{"formula": "Ag2Cs2F5", "sg": "#123", "xc": "r2SCAN+rVV10", "remark": "the magnetic order is undecided", "net spin moment [Bohr magnetons per atom]": 0.02}
{"formula": "Ir2NdP2", "sg": "#129", "xc": "r²SCAN", "remark": "4f moments left out", "net spin moment [Bohr magnetons per atom]": 0.00}
{"formula": "Co7Ni2", "sg": "#63", "xc": "r²SCAN", "net spin moment [Bohr magnetons per atom]": 1.53}
{"formula": "Ca2LaN2", "sg": "#166", "xc": "GGA-PBEsol", "net spin moment [Bohr magnetons per atom]": 0.00}
{"formula": "layered Li2MnO3", "xc": "r2SCAN+rVV10", "net spin moment [Bohr magnetons per atom]": 0.00}
{"formula": "H-LaBO3", "sg": "P21/m", "xc": "HSE", "net spin moment [Bohr magnetons per atom]": 0.00}
{"formula": "Ir2PtSc4", "sg": "#166", "xc": "r²SCAN", "net spin moment [Bohr magnetons per atom]": 0.00}
{"formula": "Cu5Si2", "sg": "Cmcm", "xc": "r2SCAN+rVV10", "net spin moment [Bohr magnetons per atom]": 0.00}
{"formula": "MgSr3Zn3", "sg": "#44", "xc": "r²SCAN", "net spin moment [Bohr magnetons per atom]": 0.00}
{"formula": "Ba3O8Ta2", "sg": "#166", "xc": "r2SCANh", "net spin moment [Bohr magnetons per atom]": 0.00}
{"formula": "Pr7Pt3", "sg": "#186", "xc": "r²SCAN", "remark": "4f moments left out", "net spin moment [Bohr magnetons per atom]": 0.00}
{"formula": "Hg8In", "sg": "#12", "xc": "vdW-DF-cx", "net spin moment [Bohr magnetons per atom]": 0.00}
{"formula": "NdNi2Si2", "sg": "#139", "xc": "r2SCAN+rVV10", "remark": "4f moments left out", "net spin moment [Bohr magnetons per atom]": 0.00}
{"formula": "half-Heusler BiHoPt", "xc": "r²SCAN", "remark": "4f moments left out", "net spin moment [Bohr magnetons per atom]": 0.00}
{"formula": "NSnY3", "sg": "#221", "xc": "r²SCAN", "net spin moment [Bohr magnetons per atom]": 0.00}
{"formula": "AsBi3O12W2", "sg": "#1", "xc": "r²SCAN", "net spin moment [Bohr magnetons per atom]": 0.00}